According to MACE-MPA-0 (machine-learned potential), Ta2Mo [P4/mmm] has a formation energy of -0.1 eV/atom. At the DFT (PBEsol) level, Ti3NiRh2 [P4/mmm] shows a density of states within about 0.2 eV of the Fermi level of 1.254 states/eV per atom, a shear modulus (Hill average) of 47.58 GPa, a Young's modulus (Hill average) of 132.2 GPa, an elastic constant C11 of 248.7 GPa, an elastic constant C12 of 160.7 GPa and an elastic constant C13 of 181.2 GPa. At the DFT (PBEsol) level, Mo<sub>2</sub>N [R-3m, rhombohedral] shows a phonon-limited resistivity at 300 K of 29 μΩ cm. According to rev-vdW-DF2, Pt<sub>3</sub>TeSe<sub>5</sub> [R3, rhombohedral] has a calculated band gap of 0.0 eV. According to MACE-MPA-0 (machine-learned potential), ordered Al<sub>0.5</sub>Ga<sub>1.5</sub>SSe<sub>2</sub> [Cm, monoclinic] has a shear modulus (Hill average) of 10.75 GPa, a Young's modulus (Hill average) of 28.36 GPa, a highest zone-centre vibration of the computed cell of 446.2 cm⁻¹, an energy of mixing from Ga2SSe2 and Al2SSe2 in the I41md structure of 0.967 meV/atom, a Poisson's ratio (Hill average) of 0.319 and a longitudinal speed of sound in a polycrystal of 3.360 km/s. At the r²SCAN+D3(BJ) level, B2PAs [I-42d] (-1.5% uniaxial strain along [110]) shows a static dielectric constant of 9. According to MS-B86bl, LaBa<sub>2</sub>S<sub>3</sub> [P-3m1, trigonal] has a volume of 30 Å³/atom. According to r²SCAN+D3(BJ), SrBi2O4 [R-3m] (+4.5% uniaxial strain along [11-20]) (remark: doubtful: this method may have relaxed the cell to another structure than the given one) has a lowest optical phonon at the zone centre (negative if imaginary) of 46.85 cm⁻¹. At the GW (G0W0 from r²SCAN) level, Zn<sub>2</sub>Cd<sub>2</sub>Be<sub>3</sub>S<sub>7</sub> [R3m, rhombohedral] shows a calculated smallest direct gap of 3.030 eV. According to PET-OMat-S+D3(BJ) (machine-learned potential), MoMgN<sub>2</sub> [P6<sub>3</sub>/mmc, hexagonal] (ε_[11-20] = -0.8%, uniaxial) has an energy relative to the unstrained cell of 1.086 meV/atom and a uniaxial stress, positive in tension of -4.431 GPa. According to GFN1-xTB (tight binding), ordered In<sub>0.2</sub>Ga<sub>0.8</sub>As [R3m, rhombohedral] has a shear modulus (Hill average) of 26.07 GPa, a Young's modulus (Hill average) of 68.03 GPa, an elastic constant C11 of 96.34 GPa, an elastic constant C12 of 40.06 GPa, an elastic constant C13 of 35.52 GPa and an elastic constant C33 of 108.7 GPa. According to DFT (PBEsol), SnHgLi<sub>2</sub>SeTe<sub>3</sub> [Cm, monoclinic] (ε_[010] = +1.6%, uniaxial) has a volume of 30 Å³/atom. According to hybrid DFT (HSE06), Ta6CN5 [R32] has a volume of 11 Å³/atom. According to DFT (PBEsol), CoPt2Ni2 [I4mm] has a transverse speed of sound in a polycrystal of 2.662 km/s and an elastic Debye temperature of 382.7 K. According to DFT (r2SCAN), LuRbTe<sub>2</sub> [R-3m, rhombohedral] has a static dielectric constant of 11. At the hybrid DFT (HSE06) level, Ag<sub>2</sub>Au<sub>3</sub> [C2/m, monoclinic] ((001) plane strained biaxially by +2.4%) (remark: doubtful) shows an energy relative to the unstrained cell of 6.533 meV/atom.